With DFT (PBE), we obtain for HfMoP2 (Imm2) a longest Hf bond length in the first coordination shell of 2.614 Å.

Calculations on ordered ZnS0.4Se0.6 (I-4m2) (+1.5% biaxial strain in the (100) plane, other dimensions held) with DFT (PBE) yield a CBM effective mass of 0.11 m₀.

With r2SCAN meta-GGA, we obtain for PtNi3GeSi3 (Pm) (+1% uniaxial strain along [100]) a calculated energy gap of 0.00 eV.

With revPBE, we obtain for ordered Fe2As0.5P0.5 (P4mm) (+2.4% biaxial strain in the (001) plane, other dimensions held) a magnetization M of 0.00 μB per atom.

Calculations on CoNi3Ge4 (Pm) (-2% uniaxial strain along [001]) with DFT (PBEsol) yield a unit-cell edge length a of 5.309 Å, a cell parameter along the b axis of 3.429 Å, a c-axis lattice parameter of 5.685 Å, a crystallographic density D_x of 8.432 g cm⁻³, an avg. NN distance r_NN of 2.315 Å and a shortest Ni–neighbor distance in the first coordination shell of 2.305 Å.

With PET-OMat-S (machine-learned potential), we obtain for LiZnP (F-43m) (+1% uniaxial strain along [001], other dimensions held) an E_strain of 0.666 meV atom⁻¹ and a uniaxial stress (tension positive) of 1.341 GPa.

Calculations on HgZnTe2 (R3m) (+1.2% biaxial strain in the (0001) plane) with DFT (PBE) (remark: without LO-TO splitting) yield a highest phonon wavenumber at q = 0 (without LO–TO splitting) of 162 cm⁻¹.

Calculations on VSSe (P-6m2) (+1% biaxial strain in the (0001) plane) with LDA (VWN) yield a magnetization M of 0.11 μB per atom.